{"formula": "AuPd6W", "sg": "P4/mmm", "xc": "r2SCAN meta-GGA", "shear modulus μ [GPa]": 78.0, "Young's modulus (Y) [GPa]": 207, "ν": 0.33, "ρ [g/cm^3]": 13.9, "hydrostatic bulk modulus [GPa]": 200, "universal elastic anisotropy index": 0.33}
{"formula": "CdCs4Sb2", "sg": "R-3m", "xc": "r2SCAN+rVV10", "average Bader volume of Cs [Å^3]": 46.5, "average Bader volume of Cd [Å^3]": 38.7, "average Bader volume of Sb [Å^3]": 65.6}
{"formula": "Ga3Sc2La", "sg": "P4/mmm", "xc": "r2SCAN meta-GGA", "ε_2 at 0.5 eV excluding the intraband (Drude) term": 23, "ε_2 at 0.75 eV excluding the intraband (Drude) term": 50, "ε_2 at 1 eV excluding the intraband (Drude) term": 45, "ε_2 at 1.25 eV excluding the intraband (Drude) term": 49, "ε_2 at 1.5 eV excluding the intraband (Drude) term": 33, "ε_2 at 2 eV excluding the intraband (Drude) term": 24}
{"formula": "AuAgSb4", "sg": "P2_1/c", "xc": "r2SCAN+rVV10", "ħω_p (intraband, unscreened) [eV]": 4.63, "minimum unscreened plasma energy over polarizations [eV]": 4.53, "energy of the lowest plasmon mode [eV]": 15.14, "negative of the ratio of the real to the imaginary part of the permittivity at 633 nm": 0.31, "solar absorptance at zero transmittance [%]": 34, "daylight transmittance of a 10 nm film [%]": 15}
{"formula": "K8P2S", "sg": "Immm", "xc": "HSE06 hybrid DFT", "computed VBM–CBM gap [eV]": 1.31}
{"formula": "Zr4UN5", "sg": "I4/m", "xc": "r2SCAN meta-GGA", "resistivity × MFP, worst axis [×10⁻¹⁶ Ω m²]": 23.5}
{"formula": "Li4CeCu3F12", "sg": "Im-3", "xc": "r2SCAN+U", "2p-projected electron count per F site in the occupied bands": 5.7, "DOS-weighted average of E − E_F over occupied F 2p states [eV]": -5.76}
{"formula": "Au2DySi2", "sg": "I4/mmm", "xc": "r2SCAN meta-GGA", "optical reflectivity R at 450 nm [%]": 50, "optical reflectivity R at 550 nm [%]": 50, "optical reflectivity R at 633 nm [%]": 47, "optical reflectivity R at 650 nm [%]": 47}